Computed values

We ran PBEsol+DMFT on Zn4Co2Mn [R-3m, No. 166] (on the lattice of MnCo2Al4) and found that its largest lasting moment of a d shell in the paramagnet is 3.379 μB and its largest instantaneous moment of a d shell is 3.543 μB. When VSeTe [P3m1, No. 156] is calculated with PBEsol+DMFT, the largest lasting moment of a d shell in the paramagnet is 0.993 μB, the largest instantaneous moment of a d shell is 2.090 μB and the mass enhancement of the quasiparticles is 1.999. When ZnNbSc2 [P4/mmm, No. 123] is calculated with PBEsol+DMFT, the largest lasting moment of a d shell in the paramagnet is 0.139 μB, the largest instantaneous moment of a d shell is 1.802 μB and the mass enhancement of the quasiparticles is 1.051. We ran PBEsol+DMFT on SnRhSr [P4/nmm, No. 129] and found that its largest lasting moment of a d shell in the paramagnet is 0.116 μB, its largest instantaneous moment of a d shell is 1.123 μB and its mass enhancement of the quasiparticles is 1.098. We ran PBEsol+DMFT on VCoO3 [Cmcm, No. 63] and found that its largest lasting moment of a d shell in the paramagnet is 2.878 μB and its largest instantaneous moment of a d shell is 2.906 μB. When Pd2CaAs3P [Imm2, No. 44] is calculated with PBEsol+DMFT, the largest lasting moment of a d shell in the paramagnet is 0.010 μB, the largest instantaneous moment of a d shell is 0.704 μB and the mass enhancement of the quasiparticles is 1.017. When LiMgPdSn-type CoFeCrGe is calculated with PBEsol+DMFT, the largest lasting moment of a d shell in the paramagnet is 2.346 μB and the largest instantaneous moment of a d shell is 2.880 μB. We ran PBEsol+DMFT on PtRh2LuB [P4/mmm, No. 123] and found that its largest lasting moment of a d shell in the paramagnet is 0.000 μB and its largest instantaneous moment of a d shell is 1.193 μB. We ran PBEsol+DMFT on NiBaO3 [P63mc, No. 186] (-3% uniaxial strain along [11-20]) and found that its largest lasting moment of a d shell in the paramagnet is 0.000 μB and its largest instantaneous moment of a d shell is 1.181 μB. When Co2Ba2OSe2F2 [I4/mmm, No. 139] is calculated with PBEsol+DMFT, the largest lasting moment of a d shell in the paramagnet is 2.847 μB and the largest instantaneous moment of a d shell is 2.878 μB. When NiCo3 [Pm-3m, No. 221] (at 4.5 GPa) is calculated with PBEsol+DMFT, the largest lasting moment of a d shell in the paramagnet is 0.898 μB, the largest instantaneous moment of a d shell is 1.641 μB and the mass enhancement of the quasiparticles is 2.474. We ran PBEsol+DMFT on AgPd [C2/m, No. 12] and found that its largest lasting moment of a d shell in the paramagnet is 0.013 μB, its largest instantaneous moment of a d shell is 0.587 μB and its mass enhancement of the quasiparticles is 1.036. We ran PBEsol+DMFT on Sn4NiMn3Lu2 [C222, No. 21] and found that its largest lasting moment of a d shell in the paramagnet is 3.123 μB and its largest instantaneous moment of a d shell is 3.350 μB. When B20 NiSi [P213, No. 198] is calculated with PBEsol+DMFT, the largest lasting moment of a d shell in the paramagnet is 0.021 μB, the largest instantaneous moment of a d shell is 0.963 μB and the mass enhancement of the quasiparticles is 1.114. We ran PBEsol+DMFT on AlZn3Ni4 [I4/mmm, No. 139] and found that its largest lasting moment of a d shell in the paramagnet is 0.029 μB, its largest instantaneous moment of a d shell is 0.922 μB and its mass enhancement of the quasiparticles is 1.224. When ThCr2Si2-type Co2LaSi2 is calculated with PBEsol+DMFT, the largest lasting moment of a d shell in the paramagnet is 0.189 μB, the largest instantaneous moment of a d shell is 1.395 μB and the mass enhancement of the quasiparticles is 1.280. When ZrVBr6 [P-31m] is calculated with PBEsol+DMFT, the largest lasting moment of a d shell in the paramagnet is 2.928 μB and the largest instantaneous moment of a d shell is 3.062 μB. When PtNbGe [P63mc, No. 186] is calculated with PBEsol+DMFT, the largest lasting moment of a d shell in the paramagnet is 0.228 μB, the largest instantaneous moment of a d shell is 1.745 μB and the mass enhancement of the quasiparticles is 1.153. We ran PBEsol+DMFT on FePtF6 [R-3] (on the lattice of CuPtF6) and found that its largest lasting moment of a d shell in the paramagnet is 3.836 μB and its largest instantaneous moment of a d shell is 3.864 μB. When NbO [Pm-3m, No. 221] is calculated with PBEsol+DMFT, the largest lasting moment of a d shell in the paramagnet is 0.110 μB, the largest instantaneous moment of a d shell is 1.582 μB and the mass enhancement of the quasiparticles is 1.133. We ran PBEsol+DMFT on Nb2Hf2CN2 [Imm2, No. 44] and found that its largest lasting moment of a d shell in the paramagnet is 0.133 μB, its largest instantaneous moment of a d shell is 1.676 μB and its mass enhancement of the quasiparticles is 1.070. We ran PBEsol+DMFT on Ni5Hf [F-43m, No. 216] and found that its largest lasting moment of a d shell in the paramagnet is 0.358 μB, its largest instantaneous moment of a d shell is 1.033 μB and its mass enhancement of the quasiparticles is 1.805. When PtCuF6 [R-3, No. 148] (+1% uniaxial strain along [0001]) is calculated with PBEsol+DMFT, the largest lasting moment of a d shell in the paramagnet is 0.950 μB and the largest instantaneous moment of a d shell is 0.985 μB. When PdLaO4 [P-1, No. 2] is calculated with PBEsol+DMFT, the largest lasting moment of a d shell in the paramagnet is 0.593 μB, the largest instantaneous moment of a d shell is 1.157 μB and the mass enhancement of the quasiparticles is 2.625. We ran PBEsol+DMFT on LuTiGe [P4/nmm] and found that its largest lasting moment of a d shell in the paramagnet is 0.306 μB, its largest instantaneous moment of a d shell is 1.662 μB and its mass enhancement of the quasiparticles is 1.254. When RbCrF6 [R-3] is calculated with PBEsol+DMFT, the largest lasting moment of a d shell in the paramagnet is 0.999 μB and the largest instantaneous moment of a d shell is 1.664 μB. We ran PBEsol+DMFT on VCu2TeS3 [Cm, No. 8] and found that its largest lasting moment of a d shell in the paramagnet is 0.032 μB, its largest instantaneous moment of a d shell is 1.762 μB and its mass enhancement of the quasiparticles is 1.019. We ran PBEsol+DMFT on SnNiSb [F-43m] and found that its largest lasting moment of a d shell in the paramagnet is 0.062 μB, its largest instantaneous moment of a d shell is 0.959 μB and its mass enhancement of the quasiparticles is 1.138. We ran PBEsol+DMFT on L12 Pd3V (+0.8% biaxial strain in the (111) plane) (remark: not the ground state) and found that its largest lasting moment of a d shell in the paramagnet is 1.753 μB, its largest instantaneous moment of a d shell is 2.457 μB and its mass enhancement of the quasiparticles is 2.611. When Ru3As2 [P-3m1, No. 164] is calculated with PBEsol+DMFT, the largest lasting moment of a d shell in the paramagnet is 0.112 μB, the largest instantaneous moment of a d shell is 1.474 μB and the mass enhancement of the quasiparticles is 1.181. We ran PBEsol+DMFT on Ni3Sn [P63/mmc] and found that its largest lasting moment of a d shell in the paramagnet is 0.082 μB, its largest instantaneous moment of a d shell is 0.984 μB and its mass enhancement of the quasiparticles is 1.507. When GaMoHfC [P-3m1, No. 164] is calculated with PBEsol+DMFT, the largest lasting moment of a d shell in the paramagnet is 0.094 μB, the largest instantaneous moment of a d shell is 1.746 μB and the mass enhancement of the quasiparticles is 1.060.